We ran r2SCAN meta-GGA on tricalcium tellurate (space group R-3) and found that its DOS effective mass m_d* of the conduction band is 0.55 m_0, its N_C (300 K) is 1e+19 per cm³, its energy difference between the first and second conduction bands is 1.72 eV, its hole eff. mass is 2.9 m_0, its m*_DOS,h is 6.0 m_0 and its valence band effective density of states N_v at 300 K is 3.6e+20 per cm³. When BaCo(CO3)2 (space group P-1) is calculated with r²SCAN+U, the DOS effective mass m_d* of the conduction band is 26 m_0, the N_C (300 K) is 3.3e+21 per cm³, the ΔE to next CB (same spin) is 0.67 eV, the hole eff. mass is 5.2 m_0, the m*_DOS,h is 5.5 m_0 and the valence band effective density of states N_v at 300 K is 3.2e+20 per cm³. We ran r²SCAN+U+rVV10 on CsKV2Cl8 (space group R-3) and found that its DOS effective mass m_d* of the conduction band is 15 m_0, its N_C (300 K) is 1.4e+21 per cm³, its ΔE to next CB (same spin) is 0.00 eV, its energy of the opposite-spin conduction band minimum above the CBM is 0.87 eV, its hole eff. mass is 14 m_0 and its m*_DOS,h is 9.8 m_0. When Ba6Sc2Ti4O17 (space group P63/mmc) is calculated with r2SCAN meta-GGA, the DOS effective mass m_d* of the conduction band is 2.5 m_0, the N_C (300 K) is 1e+20 per cm³, the energy difference between the first and second conduction bands is 0.00 eV, the hole eff. mass is 2.9 m_0, the m*_DOS,h is 3.0 m_0 and the valence band effective density of states N_v at 300 K is 1.3e+20 per cm³. We ran r²SCAN+rVV10 on K3HCl2 (space group Immm) and found that its DOS effective mass m_d* of the conduction band is 2.7 m_0, its N_C (300 K) is 1.1e+20 per cm³, its energy difference between the first and second conduction bands is 0.53 eV, its hole eff. mass is 4.9 m_0, its m*_DOS,h is 7.4 m_0 and its valence band effective density of states N_v at 300 K is 5.1e+20 per cm³. We ran r2SCAN meta-GGA on LiErSe2 (space group R-3m) and found that its DOS effective mass m_d* of the conduction band is 1.2 m_0, its N_C (300 K) is 3.1e+19 per cm³, its energy difference between the first and second conduction bands is 2.53 eV, its hole eff. mass is 0.78 m_0, its m*_DOS,h is 2.2 m_0 and its valence band effective density of states N_v at 300 K is 8.4e+19 per cm³. We ran r2SCAN meta-GGA on YBiGeO5 (space group Pbca) and found that its DOS effective mass m_d* of the conduction band is 0.56 m_0, its N_C (300 K) is 1.1e+19 per cm³, its energy difference between the first and second conduction bands is 0.30 eV, its hole eff. mass is 5.1 m_0, its m*_DOS,h is 6.7 m_0 and its valence band effective density of states N_v at 300 K is 4.3e+20 per cm³. When Cs2RbCd2Cl7 (space group I4/mmm) is calculated with r²SCAN+rVV10, the DOS effective mass m_d* of the conduction band is 0.54 m_0, the N_C (300 K) is 1e+19 per cm³, the energy difference between the first and second conduction bands is 1.16 eV, the hole eff. mass is 2.0 m_0, the m*_DOS,h is 11 m_0 and the valence band effective density of states N_v at 300 K is 9e+20 per cm³. We ran r²SCAN+rVV10 on Fr2Rh3S4 (space group Fmmm) and found that its DOS effective mass m_d* of the conduction band is 7.4 m_0, its N_C (300 K) is 5e+20 per cm³, its ΔE to next CB (same spin) is 0.16 eV, its energy of the opposite-spin conduction band minimum above the CBM is 1.16 eV, its hole eff. mass is 2.4 m_0 and its m*_DOS,h is 2.2 m_0. We ran r2SCAN meta-GGA on Na2ScInSi4O12 (space group C2) and found that its DOS effective mass m_d* of the conduction band is 0.51 m_0, its N_C (300 K) is 9e+18 per cm³, its energy difference between the first and second conduction bands is 0.70 eV, its hole eff. mass is 5.3 m_0, its m*_DOS,h is 7.1 m_0 and its valence band effective density of states N_v at 300 K is 4.8e+20 per cm³. When C16H13ClFN3O2S (space group P-1) is calculated with r²SCAN+rVV10, the DOS effective mass m_d* of the conduction band is 5.8 m_0, the N_C (300 K) is 3.5e+20 per cm³, the energy difference between the first and second conduction bands is 0.14 eV, the hole eff. mass is 4.9 m_0, the m*_DOS,h is 6.3 m_0 and the valence band effective density of states N_v at 300 K is 4e+20 per cm³. When C10H12Ag2N2O6S8 (space group P21/c) is calculated with r²SCAN+rVV10, the DOS effective mass m_d* of the conduction band is 6.6 m_0, the N_C (300 K) is 4.3e+20 per cm³, the energy difference between the first and second conduction bands is 0.00 eV, the hole eff. mass is 4.3 m_0, the m*_DOS,h is 4.6 m_0 and the valence band effective density of states N_v at 300 K is 2.5e+20 per cm³. We ran r²SCAN+rVV10 on CsPtHCl6 (space group P1) and found that its DOS effective mass m_d* of the conduction band is 2.2 m_0, its N_C (300 K) is 8.3e+19 per cm³, its energy difference between the first and second conduction bands is 0.45 eV, its hole eff. mass is 3.4 m_0, its m*_DOS,h is 6.6 m_0 and its valence band effective density of states N_v at 300 K is 4.2e+20 per cm³. We ran r²SCAN+U on Ba2TiVO6 (space group I4/mmm) and found that its DOS effective mass m_d* of the conduction band is 2.2 m_0, its N_C (300 K) is 8e+19 per cm³, its ΔE to next CB (same spin) is 0.08 eV, its hole eff. mass is 3.4 m_0, its m*_DOS,h is 3.9 m_0 and its valence band effective density of states N_v at 300 K is 1.9e+20 per cm³. When C12H7Cl4NO2S (space group P-1) is calculated with r²SCAN+rVV10, the DOS effective mass m_d* of the conduction band is 2.9 m_0, the N_C (300 K) is 1.2e+20 per cm³, the energy difference between the first and second conduction bands is 0.23 eV, the hole eff. mass is 37 m_0, the m*_DOS,h is 14 m_0 and the valence band effective density of states N_v at 300 K is 1.3e+21 per cm³. We ran r2SCAN meta-GGA on CsKPdF6 (space group P3m1) and found that its DOS effective mass m_d* of the conduction band is 17 m_0, its N_C (300 K) is 1.8e+21 per cm³, its energy difference between the first and second conduction bands is 0.06 eV, its hole eff. mass is 15 m_0, its m*_DOS,h is 25 m_0 and its valence band effective density of states N_v at 300 K is 3.2e+21 per cm³. When C8H14O6 (space group P21) is calculated with r²SCAN+rVV10, the DOS effective mass m_d* of the conduction band is 1.4 m_0, the N_C (300 K) is 4e+19 per cm³, the energy difference between the first and second conduction bands is 0.35 eV, the hole eff. mass is 8.5 m_0, the m*_DOS,h is 9.6 m_0 and the valence band effective density of states N_v at 300 K is 7.5e+20 per cm³. When Cs2La2Ti3O10 (space group Fmm2) is calculated with r2SCAN meta-GGA, the DOS effective mass m_d* of the conduction band is 1.2 m_0, the N_C (300 K) is 3.4e+19 per cm³, the energy difference between the first and second conduction bands is 0.27 eV, the hole eff. mass is 2.9 m_0, the m*_DOS,h is 6.0 m_0 and the valence band effective density of states N_v at 300 K is 3.7e+20 per cm³. When ZnNiAlO4 (space group C2/c) is calculated with r²SCAN+U, the DOS effective mass m_d* of the conduction band is 1.7 m_0, the N_C (300 K) is 5.5e+19 per cm³, the ΔE to next CB (same spin) is 1.53 eV, the hole eff. mass is 1.9 m_0, the m*_DOS,h is 2.3 m_0 and the valence band effective density of states N_v at 300 K is 8.6e+19 per cm³. We ran r²SCAN+rVV10 on Cs2OsO3 (space group P63/mmc) and found that its DOS effective mass m_d* of the conduction band is 43 m_0, its N_C (300 K) is 7.1e+21 per cm³, its ΔE to next CB (same spin) is 0.00 eV, its m*_DOS,h is 36 m_0, its valence band effective density of states N_v at 300 K is 5.5e+21 per cm³ and its ΔE to next VB (same spin) is 0.00 eV. When Rb2ZnCoF6 (space group Fm-3m) is calculated with r²SCAN+U, the DOS effective mass m_d* of the conduction band is 34 m_0, the N_C (300 K) is 4.9e+21 per cm³, the ΔE to next CB (same spin) is 0.49 eV, the hole eff. mass is 31 m_0, the m*_DOS,h is 17 m_0 and the valence band effective density of states N_v at 300 K is 1.7e+21 per cm³. When TlLaIn2Cl6 (space group R3) is calculated with r²SCAN+rVV10, the DOS effective mass m_d* of the conduction band is 5.3 m_0, the N_C (300 K) is 3.1e+20 per cm³, the energy difference between the first and second conduction bands is 0.08 eV, the hole eff. mass is 2.1 m_0, the m*_DOS,h is 1.8 m_0 and the valence band effective density of states N_v at 300 K is 6.1e+19 per cm³. We ran r2SCAN meta-GGA on Sm2O2Te (space group I4/mmm) and found that its DOS effective mass m_d* of the conduction band is 5.9 m_0, its N_C (300 K) is 3.6e+20 per cm³, its energy difference between the first and second conduction bands is 1.24 eV, its hole eff. mass is 0.49 m_0, its m*_DOS,h is 2.7 m_0 and its valence band effective density of states N_v at 300 K is 1.1e+20 per cm³. We ran r²SCAN+U on MgV4Sb2(PO4)6 (space group C2) and found that its DOS effective mass m_d* of the conduction band is 22 m_0, its N_C (300 K) is 2.5e+21 per cm³, its ΔE to next CB (same spin) is 0.00 eV, its m*_DOS,h is 20 m_0, its valence band effective density of states N_v at 300 K is 2.2e+21 per cm³ and its ΔE to next VB (same spin) is 0.00 eV. We ran r²SCAN+rVV10 on K2CdI2F2 (space group I4/mmm) and found that its DOS effective mass m_d* of the conduction band is 0.44 m_0, its N_C (300 K) is 7.4e+18 per cm³, its energy difference between the first and second conduction bands is 2.94 eV, its hole eff. mass is 2.3 m_0, its m*_DOS,h is 4.4 m_0 and its valence band effective density of states N_v at 300 K is 2.3e+20 per cm³. We ran r2SCAN meta-GGA on Ho2Cu2O5 (space group Pna21) and found that its DOS effective mass m_d* of the conduction band is 11 m_0, its N_C (300 K) is 9e+20 per cm³, its ΔE to next CB (same spin) is 0.00 eV, its hole eff. mass is 12 m_0, its m*_DOS,h is 11 m_0 and its valence band effective density of states N_v at 300 K is 9.2e+20 per cm³. When Rb3AgBe2F8 (space group P-3m1) is calculated with r2SCAN meta-GGA, the DOS effective mass m_d* of the conduction band is 0.74 m_0, the N_C (300 K) is 1.6e+19 per cm³, the energy difference between the first and second conduction bands is 2.82 eV, the m*_DOS,h is 42 m_0, the valence band effective density of states N_v at 300 K is 6.8e+21 per cm³ and the VB1–VB2 splitting is 0.00 eV. When TlNpNbO6 (space group P-31c) is calculated with r2SCAN meta-GGA, the DOS effective mass m_d* of the conduction band is 9.7 m_0, the N_C (300 K) is 7.5e+20 per cm³, the ΔE to next CB (same spin) is 0.00 eV, the energy of the opposite-spin conduction band minimum above the CBM is 0.18 eV, the hole eff. mass is 3.1 m_0 and the m*_DOS,h is 1.9 m_0. We ran r²SCAN+rVV10 on Na4Ac3PuS8 (space group R-3m) and found that its DOS effective mass m_d* of the conduction band is 9.4 m_0, its N_C (300 K) is 7.3e+20 per cm³, its ΔE to next CB (same spin) is 0.00 eV, its energy of the opposite-spin conduction band minimum above the CBM is 0.70 eV, its m*_DOS,h is 13 m_0 and its valence band effective density of states N_v at 300 K is 1.1e+21 per cm³. We ran r²SCAN+rVV10 on C24H22Na2O12P4 (space group P-1) and found that its DOS effective mass m_d* of the conduction band is 6.4 m_0, its N_C (300 K) is 4.1e+20 per cm³, its energy difference between the first and second conduction bands is 0.13 eV, its hole eff. mass is 10 m_0, its m*_DOS,h is 7.3 m_0 and its valence band effective density of states N_v at 300 K is 5e+20 per cm³. We ran r²SCAN+U+rVV10 on Rb3TlMn2Br8 (space group P-3m1) and found that its DOS effective mass m_d* of the conduction band is 7.0 m_0, its N_C (300 K) is 4.6e+20 per cm³, its ΔE to next CB (same spin) is 0.12 eV, its hole eff. mass is 4.5 m_0, its m*_DOS,h is 5.7 m_0 and its valence band effective density of states N_v at 300 K is 3.4e+20 per cm³. When TlCo3O6 (space group C2/m) is calculated with r²SCAN+U, the DOS effective mass m_d* of the conduction band is 1.9 m_0, the N_C (300 K) is 6.7e+19 per cm³, the energy difference between the first and second conduction bands is 1.46 eV, the hole eff. mass is 3.1 m_0, the m*_DOS,h is 9.4 m_0 and the valence band effective density of states N_v at 300 K is 7.2e+20 per cm³.